| Crystal | System | Theory | Remark | Result |
|---|---|---|---|---|
| O vacancy with added H near the amorphous HfO2/amorphous InGaZn4O7 interface | at a depth of 0.2 Å in amorphous HfO2 from interface 1 | DFT-r2SCAN | one site in one model; the defect moves or rebonds away from this site; a lower structure may be missing; the passivant doesn't stay bonded at the defect; includes a wider rearrangement of the stack; not checked against measurements | detachment energy of hydrogen as a free atom when the Fermi level lies at the valence band edge of amorphous InGaZn4O7 4.11 eV; energy required to remove the H atom to a free atom, with the Fermi level at midgap of amorphous InGaZn4O7 3.45 eV; dissociation energy for release of a free H atom, E_F = E_CBM of a-InGaZn4O7 2.79 eV |
| missing gallium atom with added H near the interface of amorphous HfO2 on amorphous InGa3Zn2O8 | at a depth of 3.0 Å in amorphous InGa3Zn2O8 from interface 1 | DFT-HSE06 | one site in one model; includes a wider rearrangement of the stack; the passivant doesn't stay bonded at the defect; its depth differs with its charge; not checked against measurements | energy required to remove the H atom to a free atom, with the Fermi level at midgap of amorphous InGa3Zn2O8 4.48 eV |
| Sn on Ga's site with added H near the interface of amorphous SiO2 on amorphous InGaZnO4 (model 2) | 3.9 Å into the amorphous InGaZnO4 from interface 1 | HISS | one site in one model; not checked against measurements | detachment energy of hydrogen as a free atom when the Fermi level lies at the valence band edge of amorphous InGaZnO4 5.96 eV; energy required to remove the H atom to a free atom, with the Fermi level at midgap of amorphous InGaZnO4 4.18 eV; dissociation energy for release of a free H atom, E_F = E_CBM of a-InGaZnO4 2.41 eV |
| O vacancy with added H near the amorphous Al2O3/amorphous InGaZnO4 interface | at a depth of 1.5 Å in amorphous InGaZnO4 from interface 1 | DFT-HSE06 | one site in one model; a nearby site is lower; a lower state of another sort isn't counted; a lower structure may be missing; the passivant doesn't stay bonded at the defect; not checked against measurements | detachment energy of hydrogen as a free atom when the Fermi level lies at the valence band edge of amorphous InGaZnO4 5.63 eV; energy required to remove the H atom to a free atom, with the Fermi level at midgap of amorphous InGaZnO4 4.32 eV; dissociation energy for release of a free H atom, E_F = E_CBM of a-InGaZnO4 3.00 eV |